Simulation summary

Ruddlesden-Popper O₄Sr₂Ti
functional: PET-OMat, on slabs that it relaxed and DFT didn't
mean surface energy γ of the equilibrium morphology, with slab geometries optimised by an ML potential alone: 0.74 J/m^2
surface area contribution of the main facet family to the equilibrium morphology (slabs optimised with an ML potential alone): 44 %
flatness of the equilibrium crystal shape from slabs relaxed only with a machine-learned interatomic potential: 1.17
elongation of the equilibrium crystal shape from slabs relaxed only with a machine-learning interatomic potential: 1
Wulff particle sphericity Ψ (slabs relaxed by MLFF only): 0.86